DFT results

We ran r2SCAN+rVV10 with HSE06 band edges on interstitial Ru in stibnite Sb2S3 [Pnma] (remark: a lower state may be missing; a charge may not be stable) and found that its most positive thermodynamically stable charge state is 6 e.
We ran HSE06 on Ga(Sr) in Aurivillius-phase Ta2Bi2SrO9 [Cmc21] (remark: this method missed its lab check) and found that its most positive thermodynamically stable charge state is 1 e and its lower end of the stable charge-state range is -1 e.
We ran r2SCAN with HSE06 band edges on Ba on In's site in InAlP2 [P-4m2] (remark: this method missed its lab check) and found that its most positive thermodynamically stable charge state is 1 e and its lower end of the stable charge-state range is -1 e.
We ran HSE06 on Sn(Bi) in BiSbTe3 [P2/m] (atomically ordered alloy) (remark: this method missed its lab check) and found that its most positive thermodynamically stable charge state is 0.00 e and its lower end of the stable charge-state range is -1 e.
When Pd(Zr) in tetragonal ZrO2 is calculated with r2SCAN with HSE06 band edges (remark: a further charge may be stable), the most positive thermodynamically stable charge state is 3 e.
When Mg on Ga's site in GaAl3P4 [P-43m] (an ordered alloy) is calculated with r2SCAN with HSE06 band edges (remark: this method missed its lab check), the most positive thermodynamically stable charge state is 0.00 e and the lower end of the stable charge-state range is -1 e.
When Sb(Ga) in ordered Ga0.875Al0.125As [F-43m] (atomically ordered alloy, substitution at the 4a Wyckoff site, 4 neighbouring As atoms, average site–As distance 2.46 Å) is calculated with DD-RSH-CAM (remark: a further charge may be stable), the most positive thermodynamically stable charge state is 2 e and the lower end of the stable charge-state range is 0.00 e.
We ran r2SCAN with HSE06 band edges on Gd(Mg) in normal spinel Al2MgO4 (remark: a further charge may be stable; this method missed its lab check) and found that its most positive thermodynamically stable charge state is 1 e and its lower end of the stable charge-state range is 0.00 e.